Simulation summary

Compound, System, Method, Remark, Increase in s-electron count within the atomic sphere relative to the same atom without the defect
"amorphous multicomponent oxide with In, Ga and Zn cations in a mole ratio of 2:3:1", "In atom (with a share of the trapped electrons; neighbours O at 2.09, 2.24 and 2.26 Å; nearest metal Zn at 2.54 Å; 1.81 Å from the defect) at an O vacancy (charge 0; the missing O was bonded to 2 In, 1 Ga and 1 Zn; nearest metals Zn at 1.4 Å, In at 1.8 Å, In at 2.3 Å, Ga at 2.7 Å and Ga at 3.8 Å)", DFT-r2SCAN, a learned potential made the glass, 0.21
amorphous Ga-Zn oxide (Ga:Zn = 5:1), "Ga atom (with a share of the trapped electrons; neighbours O at 1.87, 1.87 and 1.91 Å; nearest metal Ga at 2.41 Å; 1.45 Å from the defect) at an O vacancy (charge 0; the missing O was bonded to 2 Ga and 1 Zn; nearest metals Ga at 1.4 Å, Ga at 1.6 Å, Zn at 2.3 Å, Ga at 2.8 Å and Ga at 3.2 Å)", DFT-r2SCAN, a learned potential made the glass, 0.08
"amorphous multicomponent oxide with In, Ga and Zn cations in a mole ratio of 10:1:1", "In atom (with a share of the trapped electrons; neighbours O at 2.06, 2.16, 2.18 and 2.43 Å; nearest metal In at 2.85 Å; 2.09 Å from the defect) at an O vacancy holding one H (charge -1; as H on metal; the missing O was bonded to 3 In and 1 Zn; nearest metals In at 2.1 Å, In at 2.1 Å, Zn at 2.2 Å, In at 2.6 Å and Zn at 3.7 Å)", DFT-r2SCAN, "a learned potential made the glass; it may ionize in a larger cell; metals trap two of the electrons, and in HSE06 such forms are almost never as stable as charge +1", 0.07
"amorphous multicomponent oxide with In, Ga and Zn cations in a mole ratio of 1:1:4", "In atom (with a share of the trapped electrons; neighbours O at 2.07, 2.11 and 2.19 Å; nearest metal In at 2.75 Å; 4.09 Å from the defect) at interstitial H (charge -1; as a hydroxyl; nearest metals Zn at 2.5 Å, In at 2.6 Å, Zn at 2.9 Å, In at 2.9 Å and Zn at 3.4 Å)", DFT-r2SCAN, "a learned potential made the glass; metals trap two of the electrons, and in HSE06 such forms are almost never as stable as charge +1; includes a lasting rearrangement of the glass", 0.12
amorphous ternary oxide containing gallium and zinc in a mole ratio of 2 to 1, "Ga atom (with a share of the trapped electrons; neighbours O at 1.87, 1.89 and 1.97 Å; nearest metal Ga at 2.43 Å; 3.09 Å from the defect) at interstitial H (charge -1; as a hydroxyl; nearest metals Ga at 2.5 Å, Ga at 2.5 Å, Ga at 2.6 Å, Ga at 3.0 Å and Ga at 3.1 Å)", DFT-r2SCAN, a learned potential made the glass; metals trap two of the electrons; includes a lasting rearrangement of the glass, 0.10
"amorphous multicomponent oxide with In, Ga and Zn cations in a mole ratio of 1:3:6", "In atom (with a share of the trapped electrons; neighbours O at 2.16, 2.19, 2.24 and 2.27 Å; nearest metal In at 2.84 Å; 2.75 Å from the defect) at interstitial H (charge -1; as a hydroxyl; nearest metals Zn at 2.5 Å, Zn at 2.6 Å, In at 2.7 Å, In at 2.8 Å and In at 3.1 Å)", DFT-r2SCAN, "a learned potential made the glass; metals trap two of the electrons, and in HSE06 such forms are almost never as stable as charge +1", 0.14
amorphous ternary oxide containing indium and zinc in a mole ratio of 1 to 2, "Zn atom (with a share of the trapped electrons; neighbours O at 1.95, 2.01 and 2.05 Å; nearest metal In at 2.56 Å; 4.64 Å from the defect) at interstitial H (charge -1; as a hydroxyl; nearest metals Zn at 2.5 Å, Zn at 2.7 Å, In at 2.8 Å, Zn at 2.8 Å and In at 3.1 Å)", DFT-r2SCAN, "a learned potential made the glass; it may ionize in a larger cell; metals trap two of the electrons, and in HSE06 such forms are almost never as stable as charge +1; includes a lasting rearrangement of the glass", 0.08
amorphous ternary oxide containing indium and gallium in a mole ratio of 1 to 2, "In atom (with a share of the trapped electrons; neighbours O at 2.12, 2.21, 2.23, 2.34 and 2.41 Å; nearest metal In at 2.78 Å; 2.61 Å from the defect) at interstitial H (charge -1; as a hydroxyl; nearest metals Ga at 2.4 Å, Ga at 2.6 Å, In at 2.6 Å, Ga at 2.7 Å and In at 3.0 Å)", DFT-r2SCAN, "a learned potential made the glass; metals trap two of the electrons, and in HSE06 such forms are almost never as stable as charge +1", 0.07